Calculated properties

Calculations on La at the Si position in 4H-SiC [P63mc] (on the 2a site with 4 C neighbours at a mean 1.88 Å) with DD-RSH-CAM (remark: this method missed its lab check on levels) yield an emission FWHM at room temperature for electron capture in charge state 0 of 0.45 eV.